RuP4 in P21/c | HSE06 | computed direct band gap: 2.08 eV [observed: RuP4 (r, CdP4 type, P21/c): band gap 0.38 eV (powder, 300 to 500 K, thermal gap, twice the resistivity activation energy, resistivity vs temperature)]
tetragonal ScHf₄NbTc₂O in P4/mmm | r2SCAN | bulk modulus B_0: 156 GPa